DFT results

## BaSrZnTeO6 [P42/nnm]
r²SCAN+rVV10 results
ρ_calc: 6.62 g/cm^3
energy relative to the most stable decomposition products: 9 meV atom⁻¹
cohesive energy Ec: 4.84 eV/atom

## orthorhombic As2Se3 [P2_12_12]
r²SCAN+D4 results
ρ_calc: 4.47 g/cm^3
energy relative to the most stable decomposition products: 32 meV atom⁻¹
measured: As2Se3 (amorphous, glass): density 4.64 g/cm³

## orthorhombic Hf2LiMg2N6Ta [Fddd]
r²SCAN results
ρ_calc: 8.67 g/cm^3
cohesive energy Ec: 6.07 eV/atom

## triclinic Al30GeMnO48 [P1]
r²SCAN results
ρ_calc: 4.20 g/cm^3
energy relative to the most stable decomposition products: 114 meV atom⁻¹
cohesive energy Ec: 6.25 eV/atom

## tetragonal La2O2SeTe2Zn2 [I-4m2]
r²SCAN results
ρ_calc: 6.07 g/cm^3
cohesive energy Ec: 4.74 eV/atom

## monoclinic Cu3KLuNi3O28P8 [P2]
r²SCAN+U results
ρ_calc: 4.32 g/cm^3
energy relative to the most stable decomposition products: 46 meV atom⁻¹

## trigonal Na2C12(BH4) [P3m1]
r²SCAN+rVV10 results
ρ_calc: 1.97 g/cm^3
energy relative to the most stable decomposition products: 13 meV atom⁻¹
cohesive energy Ec: 5.93 eV/atom
DOS at EF: 0.11 per eV per atom

## orthorhombic Cl2S3Zn4 [Cmc2_1]
r²SCAN+rVV10 results
ρ_calc: 3.83 g/cm^3
cohesive energy Ec: 3.11 eV/atom

## triclinic lanthanum manganese iridium oxide La16MnIr7O48 [P-1]
r²SCAN results
ρ_calc: 6.96 g/cm^3
energy relative to the most stable decomposition products: 19 meV atom⁻¹
cohesive energy Ec: 6.00 eV/atom
DOS at EF: 0.23 per eV per atom

## BaLuGaO2Se2 [P21/c]
r²SCAN+rVV10 results
ρ_calc: 6.12 g/cm^3
cohesive energy Ec: 5.28 eV/atom

## orthorhombic potassium sodium tin sulfide KNaSnS3 [Pnma]
r²SCAN results
ρ_calc: 2.69 g/cm^3
energy relative to the most stable decomposition products: 47 meV atom⁻¹
cohesive energy Ec: 3.35 eV/atom

## orthorhombic cesium bismuth sulfide Cs3BiS4 [Pnma]
r²SCAN+rVV10 results
ρ_calc: 4.38 g/cm^3
cohesive energy Ec: 3.17 eV/atom

## cubic perovskite GeO3Sr
r²SCAN results
ρ_calc: 6.29 g/cm^3
energy relative to the most stable decomposition products: 84 meV atom⁻¹
cohesive energy Ec: 5.28 eV/atom
measured: GeO3Sr (triclinic, P-1): density 4.47 g/cm³ (direct density measurement)

## monoclinic barium lead sulfide BaPbS2 [C2/c]
r²SCAN+rVV10 results
ρ_calc: 5.63 g/cm^3
energy relative to the most stable decomposition products: 4 meV atom⁻¹
cohesive energy Ec: 4.43 eV/atom

## monoclinic erbium gold aluminum oxide Er6AuAl5O18 [P2_1]
r²SCAN0 results
ρ_calc: 8.72 g/cm^3

## monoclinic scandium selenide Sc6Se5 [C2/m]
r²SCAN results
ρ_calc: 4.72 g/cm^3
energy relative to the most stable decomposition products: 58 meV atom⁻¹
cohesive energy Ec: 4.96 eV/atom
DOS at EF: 0.56 per eV per atom

## rhombohedral lutetium copper zinc selenide LuCuZnSe3 [R3m]
r²SCAN results
ρ_calc: 6.66 g/cm^3
energy relative to the most stable decomposition products: 18 meV atom⁻¹
cohesive energy Ec: 4.05 eV/atom

## orthorhombic B2Hf2O7 [Pnma]
r²SCAN results
ρ_calc: 7.64 g/cm^3
energy relative to the most stable decomposition products: 11 meV atom⁻¹
cohesive energy Ec: 7.33 eV/atom

## Be3P2 [P-4m2]
r²SCAN results
ρ_calc: 2.25 g/cm^3
cohesive energy Ec: 3.96 eV/atom
measured: Be3P2 (α, Ia-3): density 2.25 g/cm³

## monoclinic B4O7Sn [Cc]
r²SCAN results
ρ_calc: 2.99 g/cm^3
energy relative to the most stable decomposition products: 23 meV atom⁻¹
cohesive energy Ec: 6.34 eV/atom
measured: B4O7Sn (β, Pmn21): density 4.44 g/cm³ (calculated from X-ray cell)

## tetragonal Ba3Ca2Mo2O12Sr [P-4m2]
HSE results
ρ_calc: 5.52 g/cm^3
energy relative to the most stable decomposition products: 18 meV atom⁻¹

## orthorhombic Pt-Sn-Bi compound Pt6SnBi [Cmcm]
GGA-PBEsol results
ρ_calc: 18.11 g/cm^3
energy relative to the most stable decomposition products: 65 meV atom⁻¹
DOS at EF: 0.59 per eV per atom

## monoclinic lanthanum aluminum rhodium oxide La2AlRhO6 [P2_1/c]
r²SCAN results
ρ_calc: 7.15 g/cm^3
energy relative to the most stable decomposition products: 17 meV atom⁻¹
cohesive energy Ec: 6.38 eV/atom

## monoclinic Ge3K2P2S10Sc12 [C2/m]
r²SCAN results
ρ_calc: 3.25 g/cm^3
cohesive energy Ec: 5.19 eV/atom
DOS at EF: 0.109 per eV per atom

## monoclinic cerium thorium titanium oxide CeThTi6O16 [Cm]
r²SCAN results
ρ_calc: 5.17 g/cm^3
energy relative to the most stable decomposition products: 80 meV atom⁻¹
cohesive energy Ec: 6.88 eV/atom

## cubic SiTe2 [I-43m]
r²SCAN results
ρ_calc: 3.63 g/cm^3
energy relative to the most stable decomposition products: 38 meV atom⁻¹
cohesive energy Ec: 3.14 eV/atom
measured: SiTe2 (CdI2 type, P-3m1): density 4.39 g/cm³ (pycnometry)

## monoclinic scandium sulfide Sc2S3 [C2/m]
r²SCAN results
ρ_calc: 2.82 g/cm^3
energy relative to the most stable decomposition products: 64 meV atom⁻¹
cohesive energy Ec: 5.52 eV/atom
measured: Sc2S3 (Fddd): cohesive energy 5.71 eV per atom (heats of formation); Sc2S3 (orthorhombic, Fddd): density 2.91 g/cm³ (298 K)

## orthorhombic magnesium vanadium oxide MgV3O7 [Pnma]
r²SCAN+U results
ρ_calc: 3.65 g/cm^3
energy relative to the most stable decomposition products: 30 meV atom⁻¹

## Sr2AuAs [I41/amd], no spin
r²SCAN results
ρ_calc: 5.72 g/cm^3
cohesive energy Ec: 3.52 eV/atom

## cubic Ba-Ag-Sn compound Ba12Ag6Sn [Im-3]
r²SCAN+rVV10 results
ρ_calc: 5.21 g/cm^3
cohesive energy Ec: 2.83 eV/atom

## tetragonal CoCu2S4Si [I-42m]
r²SCAN+rVV10 results
ρ_calc: 4.09 g/cm^3
energy relative to the most stable decomposition products: -7 meV atom⁻¹
cohesive energy Ec: 4.36 eV/atom
measured: density 3.96 g/cm³ (tetragonal, calculated from X-ray cell)

## hexagonal hafnium antimonide HfSb [P6_3/mmc]
r²SCAN+rVV10 results
ρ_calc: 10.16 g/cm^3
cohesive energy Ec: 5.34 eV/atom
DOS at EF: 0.526 per eV per atom